Simulation summary

amorphous SiO2 with 4.1 OH per nm², (ethylcyclopentadienyl)(pyrrolyl)ruthenium adsorbed on a full inhibitor layer of bis(dimethylamino)dimethylsilane (bound by SiMe2(NMe2)2 + H* → SiC4H12N* + C2H7N; 2.1 per nm²), less one molecule per cell,, 1.45 nm² cell
functional: rev-vdW-DF2//r2SCAN+rVV10
remark: not checked against measurements; one patch of a glass that a learned potential made; the reference layer relaxed to a lower form; the slab has a lower form
molecular adsorption energy (negative if bound): -1.01 eV

clean tungsten (110) surface, isopropoxodimethylaluminium adsorbed on a full inhibitor layer of (dimethylamino)trimethylsilane (bound by SiMe3(NMe2) → SiC5H14N* + ½ H2; 2.0 per nm²), less one molecule per cell,, 1.48 nm² periodic slab model
functional: optB88-vdW//r2SCAN+rVV10
remark: not checked against measurements
molecular adsorption energy (negative if bound): -2.66 eV

bare Ru(0001), tetrakis(ethylmethylamido)hafnium adsorbed on a full inhibitor layer of acetic acid (bound by AcOH → C2H3O2* + ½ H2; 7.6 per nm²), less one molecule per cell,, 1.57 nm² cell
functional: r2SCAN+rVV10
remark: not checked against measurements
molecular adsorption energy (negative if bound): -0.74 eV

amorphous Si3N4 with 4.3 NH2 and 4.3 NH per nm², carrying the product of N-H* + Mo(NtBu)2(NMe2)2 → N-Mo(NtBu)2(NMe2)* + HNMe2, H2 adsorbed, 2.33 nm² periodic slab model
functional: optB88-vdW//r2SCAN+rVV10
remark: not checked against measurements; one patch of a glass that a learned potential made; the slab has a lower form
molecular adsorption energy (negative if bound): -0.12 eV

bare TiN(100), trimethylamine adsorbed, 1.16 nm² cell
functional: RPBE//r2SCAN+rVV10
remark: not checked against measurements
molecular adsorption energy (negative if bound): 0.08 eV

clean molybdenum (110) surface, Mo(CO)6 adsorbed on a full inhibitor layer of bis(dimethylamino)dimethylsilane (bound by SiMe2(NMe2)2 → SiC6H17N2* + ½ H2; 2.0 per nm²), 1.54 nm² periodic slab model
functional: r2SCAN+rVV10
remark: not checked against measurements
molecular adsorption energy (negative if bound): -0.51 eV

amorphous HfO2 with 6.7 OH per nm², 1-hexene adsorbed, 1.19 nm² cell
functional: HSE06-D3(BJ)//r2SCAN+rVV10
remark: not checked against measurements; one patch of a glass that a learned potential made
molecular adsorption energy (negative if bound): -1.03 eV

amorphous Al2O3 film surface with an areal OH density of 7.2/nm², bis(ethylcyclopentadienyl)ruthenium adsorbed on a full inhibitor layer of ethanol (bound by EtOH + OH* → C2H5O* + H2O; 5.4 per nm²), less one molecule per cell,, 1.11 nm² periodic slab model
functional: rev-vdW-DF2//r2SCAN+rVV10
remark: not checked against measurements; one patch of a glass that a learned potential made; the slab has a lower form
molecular adsorption energy (negative if bound): -0.79 eV

bare Cu(111), H2 adsorbed on a full inhibitor layer of 2,2,6,6-tetramethyl-3,5-heptanedione (enol) (bound by Hthd → C11H19O2* + ½ H2; 1.3 per nm²), 1.48 nm² cell
functional: RPBE//r2SCAN+rVV10
remark: r2SCAN+rVV10 missed its lab check on layers' densities and losses
molecular adsorption energy (negative if bound): 0.23 eV